Calculated properties

compound; system; functional; remark; lg(k_des/s⁻¹) at T = 200 °C; lg(k_des/s⁻¹) at T = 300 °C; lg(k_des/s⁻¹) at T = 400 °C
AlHBr2 adsorbed on Al-terminated D023-ZrAl3(110); -; detailed balance with unit sticking on r2SCAN+rVV10//rev-vdW-DF2; the same calculation in rev-vdW-DF2 missed its lab check on binding energies; -9.0; -4.5; -1.3
Ru(dmbd)(CO)3 adsorbed on Al/Ru-terminated RuAl(110); dmbd: 2,3-dimethylbutadiene; detailed balance with unit sticking on r2SCAN+rVV10//rev-vdW-DF2; "the same calculation in rev-vdW-DF2 missed its lab check on binding energies; some starts fell apart, so it may be short-lived; the slab's lower magnetic state isn't used"; -18.0; -11.3; -6.6
SiCl3N(CH3)2 adsorbed on the Si/Ti termination of Ti5Si3(0001); -; detailed balance with unit sticking on optB88-vdW//rev-vdW-DF2; "the same calculation in rev-vdW-DF2 missed its lab check on binding energies; the program warned about an electronic state; some starts fell apart, so it may be short-lived"; 7.1; 9.1; 10.4
Al(iPr-amd)Cl2 fragment adsorbed on Al-terminated Ni2Al3(10-11); iPr-amd: N,N'-diisopropylacetamidinate; detailed balance with unit sticking on optB88-vdW//rev-vdW-DF2; "the same calculation in rev-vdW-DF2 missed its lab check on binding energies; some starts fell apart, so it may be short-lived"; 1.0; 4.5; 6.9
HCOOH* on Ir(100); -; detailed balance with unit sticking on r2SCAN+rVV10//rev-vdW-DF2; the same calculation in rev-vdW-DF2 missed its lab check on binding energies; 5.6; 7.4; 8.7
Si2H6/HfSi(210) (Si termination, lattice parameters b < c < a); -; detailed balance with unit sticking on RPBE//rev-vdW-DF2; "the same calculation in rev-vdW-DF2 missed its lab check on binding energies; an adsorbate has partly split"; 7.6; 9.4; 10.6
CH3CHNCH3 surface species on NiSi(010) with Ni and Si in the outermost layer (axis lengths b < a < c); -; detailed balance with unit sticking on r2SCAN+rVV10//rev-vdW-DF2; the same calculation in rev-vdW-DF2 missed its lab check on binding energies; -8.3; -3.7; -0.4
Al(acac)(CH3)2 adsorbed on Rh(100); acac: acetylacetonate; detailed balance with unit sticking on optB88-vdW//rev-vdW-DF2; the same calculation in rev-vdW-DF2 missed its lab check on binding energies; -5.3; -0.8; 2.4
NH3 on Al/Cu-terminated θ-CuAl2(101); -; detailed balance with unit sticking on rev-vdW-DF2; this method missed its lab check on binding energies; 7.3; 8.7; 9.6
PF3 adsorbed on Mo/Si-terminated tetragonal MoSi2(110); -; detailed balance with unit sticking on r2SCAN+rVV10//rev-vdW-DF2; the same calculation in rev-vdW-DF2 missed its lab check on binding energies; -3.9; -0.4; 2.1
AlF3 adsorbed on Al-terminated NiAl(100); -; detailed balance with unit sticking on optB88-vdW//rev-vdW-DF2; the same calculation in rev-vdW-DF2 missed its lab check on binding energies; -12.4; -7.4; -3.9
SiI4 adsorbed on the Co/Si termination of CoSi2(110); -; detailed balance with unit sticking on r2SCAN+rVV10//rev-vdW-DF2; the same calculation in rev-vdW-DF2 missed its lab check on binding energies; 3.4; 5.6; 7.2